{"formula": "carbon solute at the Σ3[1-10](111) symmetrical tilt grain boundary in body-centered cubic tungsten", "case": "interstitial site of lowest energy, 1 impurity atom per 0.70 nm²", "xc": "r2SCAN", "remark": "this method missed its lab check", "solute segregation energy, referenced to an interstitial site in bulk W (negative values favour segregation) [eV]": -3.19}